Within PBEsol on rescaled r2SCAN geometries, a free-standing 0.76 nm thick (10-10) film of Ti in P63/mmc (6 atomic layers, both faces Ti-terminated and cut 0.85 Å above the next layer) (remark: a lower magnetic state may have been missed; the relaxation wasn't fully converged; functionals differ widely on its moments) is found to have a highest atom-resolved magnetic moment of 0.13 Bohr magnetons, a lowest signed atom-resolved magnetic moment (positive along the largest moment) of 0.01 Bohr magnetons and a net magnetic moment per 6-atom cell (sum of atomic moments) of 0.38 Bohr magnetons.